Computed values

1. InGaZnO4 in a low-density amorphous state at 5.24 g/cm³, O atom (neighbours Ga at 1.90 Å (which has 4 O), Ga at 1.96 Å (3 O), Ga at 1.99 Å (4 O); 2.03 Å from the defect) at an O vacancy (charge 0; the missing O was bonded to 2 Ga and 1 Zn; nearest metals Ga at 1.7 Å, Ga at 1.8 Å, Zn at 1.9 Å, Zn at 2.9 Å and Zn at 3.6 Å), 1 eV broadening applied, energy calibrant: measured ZnO peak: r2SCAN with a full core hole (remark: not checked against measurements; a learned potential made the glass) O K-edge peak absorption cross section (single peak) 1.08 Mb